First-principles data

r²SCAN+U predicts that double perovskite MoMnBa2O6(331) surface (Fm-3m) (remark: may be polar) has a surface energy of 1.08 J m-2.
DFT-r2SCAN predicts that a (10-11)-oriented surface of Ni-Rh compound NiRh3 (P63/mmc) has a surface energy of 2.42 J m-2.
DFT-r2SCAN predicts that spinel Sc2ZnO4(100) surface has a surface energy of 1.25 J m-2.
r²SCAN+rVV10 predicts that Cd2SiTe4(102) surface (I-4) has a surface energy of 0.51 J m-2.
r²SCAN+rVV10 predicts that potassium sulfite(11-22) surface (P-3m1) has a surface energy of 0.47 J m-2.
DFT-r2SCAN gives a (001)-oriented surface of Sr2InTaO6 (strontium indium tantalum oxide) (I4/m) a surface energy of 1.28 J m-2.
DFT-r2SCAN predicts that CrB-type AlHf(001) surface has a surface energy of 1.92 J m-2.
DFT-r2SCAN gives thiospinel Ti2CuS4(311) surface a surface energy of 0.68 J m-2.
DFT-r2SCAN gives Zn3Se2S(33-1) surface (Cc) a surface energy of 0.46 J m-2.
DFT-r2SCAN predicts that tin tungstate(100) surface (Pnna) has a surface energy of 0.37 J m-2.
DFT-r2SCAN predicts that a (10-11)-oriented surface of Sc4GaS3 (scandium gallium sulfide) (P63/mmc) has a surface energy of 0.90 J m-2.
r²SCAN+rVV10 gives ordered Mg0.8Hg0.2S(11-26) surface (R3m) (remark: perhaps lowered by a distortion) a surface energy of 0.88 J m-2.